Calculations on a Si_{Ga} center in GaInO₃ (R3̄) (with 12.5% silicon) with GGA-PBEsol yield a cell parameter a of 5.225 Å, a c-axis lattice parameter of 14.18 Å, an average bond length at the dopant site (6 nearest neighbors) of 1.840 Å and a change in cell volume per atom of -0.201 %.

With PBE+D3(BJ), we obtain for WSSe (C2/m) a cell parameter a of 25.59 Å, a b of 3.217 Å, a c-axis lattice parameter of 5.565 Å, a density ρ of 8.734 g/cm3, an average distance from each atom to its closest neighbor of 2.448 Å and a ∠(a, c) of the conventional cell of 101.8 deg.

With r²SCAN, we obtain for Mn substituting for Mo in NiMoP2 (P63/mmc) (1 in 8) (remark: doubtful) a total magnetic moment per cell of 2.056 Bohr magnetons.

With PET-OMAD-S (machine-learned potential), we obtain for ordered Ga₀.₂Al₀.₈P (R3m) a frequency of the lowest Γ-point optical mode (negative values denote imaginary frequencies) of 61.47 1/cm.

Calculations on the (010) surface of NbWSi4 (Cmmm) (16.1 Å film) with r²SCAN+rVV10 yield a density of states within about 0.2 eV of the Fermi energy of 0.313 states/eV per atom.

With GGA-PBE, we obtain for NaCd2Ga (F-43m) a modulus of rigidity (Hill average) of 6.70 GPa, a Hill-averaged Young's modulus of 18.77 GPa, a highest zone-center phonon frequency of the computed cell of 175.4 1/cm and an isotropic Poisson ratio (VRH) of 0.401.

With r²SCAN, we obtain for a P_{Mo} center in MoSiC₂ (P4̄m2) (substitution level 1/8) a density of states within about 0.4 eV of the Fermi energy of 0.594 states/eV per atom.

With LDA, we obtain for a neutral Hf-on-Li antisite in Li2HfF6 (P-31m) (27-atom cell, from the pure elements) (remark: doubtful: it includes the strain energy of another functional's geometry) an E_f of 4.8 eV.

With HSE06@PBE, we obtain for a sheet of BiSb3Te6 a CBM depth below vacuum of 3.9 eV.

Calculations on a neutral Zn vacancy in ilmenite-type ZnGeO3 (R-3) (40-atom cell) with AM05 yield a total magnetic moment per cell of 2 Bohr magnetons and a maximum site-projected spin moment of 0.169 Bohr magnetons.

Calculations on a two-dimensional crystal of TiWTe₃Se with GGA-PBEsol yield a formation energy of -0.4 eV/atom.

Calculations on a neutral Ti vacancy (next to 2 Ir, 4 Ni and 5 Si) in Ti4IrNi3Si4 (Pm) (24-atom cell) with r²SCAN yield a mean outward relaxation of the nearest neighbours around the defect of -0.028 Å and a maximum host-atom displacement Δr_max of 0.118 Å.

Calculations on FeCoNi (P3m1) with MACE-MPA-0 (machine-learned potential) yield a V/N of 11 Å³/atom.

With optB86b-vdW, we obtain for a two-dimensional crystal of ordered Sn₀.₅Ge₀.₅Se₂ (C2/m) (1-layer-thick film) (remark: doubtful: it includes the strain energy of another functional's geometry) a formation energy of -0.2 eV/atom.

With SCAN, we obtain for the (11-20) surface of hexagonal-diamond Ge (P63/mmc) (4.0 Å film, hydrogen-capped) an ionization potential (IP) of 5.6 eV.

Calculations on Ta₂HfC₃ (Immm) with PET-OMAD-S (machine-learned potential) yield an incompressibility of 283 GPa.